1. RuCuAl4 in R-3m: hybrid DFT (HSE06) computed band gap 0.00 eV